Simulation summary

clean Si(001)-(2×1) with one Ge atom in the nearest equivalent top-layer site not bonded to the reaction site, reaction GeH4(g) → GeH3* + H* (dissociative adsorption) at the two atoms of one dimer (bare Si and bare Si), cell cross-section 2.36 nm² parallel to the surface by r2SCAN+rVV10 → zero-point vibrational contribution to the activation energy out of the adsorbed precursor state -0.03 eV, ΔZPE of the transition state relative to the separated reactants 0.00 eV, zero-point vibrational energy (ZPVE) correction to the adsorption energy of the reactant before it reacts 0.03 eV, ZPE correction to the reaction energy, separated reactants → product 0.06 eV
NH2/NH-terminated β-Si3N4(0001) (6.0 NH2 nm⁻², 6.0 NH nm⁻²), reaction N-H* + Mo(NtBu)2(NMe2)2 → N-Mo(NtBu)2(NMe2)* + HNMe2 (first ligand exchange), cell cross-section 1.50 nm² parallel to the surface by r2SCAN+rVV10 → zero-point vibrational contribution to the activation energy out of the adsorbed precursor state -0.10 eV, ΔZPE of the transition state relative to the separated reactants -0.08 eV, zero-point vibrational energy (ZPVE) correction to the adsorption energy of the reactant before it reacts 0.02 eV, change in zero-point energy from the separated reactants to the separated products -0.01 eV
Si(001)-(2×1) with no spectator adsorbates around the reaction site, reaction SnCl3* → SnCl2* + Cl* (decomposition of an adsorbed fragment; the group's Cl moves to a surface Si atom that is three or more bonds from its site, and its Sn atom bonds to a surface Si atom that is three or more bonds from its site) at the two atoms of one dimer (Si-SnCl3 and Si-Cl), cell cross-section 2.36 nm² parallel to the surface by r2SCAN+rVV10 (remark: the saddle covers only a later part of the step; the surface rearranged as it relaxed) → ZPE correction to Ea (initial state of the path as reference) 0.00 eV
(101)-oriented alpha-cristobalite SiO2 with a silanol number of 4.9 OH/nm2 (all single silanols), reaction O-AlMe2* + NH2 → O-AlMe(CH2)* + NH3 (hydrogen abstraction by a radical; following O-H* + AlMe3 → O-AlMe2* + CH4; the grafted Al is bonded to one O and one OH of the surface), calculated in a cell of 1.63 square nanometers by r2SCAN+rVV10 → ZPVE correction to ΔE‡ referenced to the adsorbed reactants -0.08 eV, zero-point energy of the transition state relative to that of the isolated reactants 0.02 eV, ZPE(separated products) − ZPE(separated reactants) 0.06 eV
otherwise hydrogen-covered 4H-SiC(11-20), reaction NH2* → NH* + H* (decomposition of an adsorbed fragment; the group's H moves to a surface C atom that is bonded to its site) at two bonded surface atoms (Si-NH2 and bare C), cell cross-section 1.07 nm² parallel to the surface by r2SCAN+rVV10 → zero-point correction to the activation barrier -0.16 eV, zero-point correction to ΔE_rxn -0.06 eV
otherwise H-passivated Ge(110) surface, reaction SiH2Cl* + H* → SiH2* + HCl(g) (elimination from an adsorbed fragment; the group's Cl leaves with the other site's H) at two bonded surface atoms (Ge-SiH2Cl and Ge-H), cell cross-section 1.36 nm² parallel to the surface by r2SCAN+rVV10 → zero-point correction to the activation barrier -0.08 eV
hexagonal La2O3(0001) hydroxylated to 10.0 OH/nm², reaction O-Hf(NEtMe)3* + H2O → O-Hf(NEtMe)2(OH)* + HNEtMe (co-reactant's ligand exchange; following O-H* + Hf(NEtMe)4 → O-Hf(NEtMe)3* + HNEtMe; the grafted Hf is bonded to one O and one OH of the surface), cell cross-section 1.20 nm² parallel to the surface by r2SCAN+rVV10 → zero-point vibrational contribution to the activation energy out of the adsorbed precursor state -0.09 eV, ΔZPE of the transition state relative to the separated reactants 0.01 eV, zero-point vibrational energy (ZPVE) correction to the adsorption energy of the reactant before it reacts 0.11 eV, change in zero-point energy from the separated reactants to the separated products 0.12 eV
OH-terminated α-Al2O3(0001) with a bridging-OH coverage of 15.3 per nm², reaction O-H* + (O)2Hf(NEtMe)2* → (O)3Hf(NEtMe)* + HNEtMe (later ligand exchange; following O-H* + Hf(NEtMe)4 → O-Hf(NEtMe)3* + HNEtMe and then O-H* + O-Hf(NEtMe)3* → (O)2Hf(NEtMe)2* + HNEtMe; the grafted Hf is bonded to two O and one OH of the surface), cell cross-section 1.37 nm² parallel to the surface by r2SCAN+rVV10 → zero-point correction to the activation barrier -0.08 eV, zero-point vibrational energy (ZPVE) correction to the reaction energy for forming the separated products 0.02 eV
adsorbate-free Cu(110), reaction MoCl5 → MoCl4* + Cl* (dissociative adsorption), cell cross-section 1.08 nm² parallel to the surface by r2SCAN+rVV10 → zero-point vibrational contribution to the activation energy out of the adsorbed precursor state -0.02 eV, ΔZPE of the transition state relative to the separated reactants 0.00 eV, zero-point vibrational energy (ZPVE) correction to the adsorption energy of the reactant before it reacts 0.02 eV, ZPE correction to the reaction energy, separated reactants → product 0.00 eV
Y2O3 (bixbyite), (111) surface, no adsorbates, ligand transfer O* + SOCl2 → O-SOCl* + Cl*, which hands Cl to a top Y atom (originally bonded to 5 O), simulation cell with a 1.94 nm² cross-section parallel to the surface by r2SCAN+rVV10 → ZPE correction to Ea (from the adsorbed state) 0.00 eV, zero-point correction to the apparent activation barrier, measured from the separated reactants 0.02 eV, ΔZPE_ads (before reaction) 0.02 eV, ZPE correction to the reaction energy (separated reactants → product) 0.05 eV
hydroxylated monoclinic HfO2(-111) (2.3 terminal OH nm⁻², 2.3 bridging OH nm⁻²), etch step *Hf + *OH + HF(g) → *Hf-F + H2O(g) (HF turning OH into H2O), simulation cell with a 1.31 nm² cross-section parallel to the surface by r2SCAN+rVV10 (remark: the saddle covers only a later part of the step) → change in activation energy on including zero-point energy, with the barrier taken from the path's initial configuration -0.01 eV, zero-point correction to the apparent activation barrier, measured from the separated reactants 0.12 eV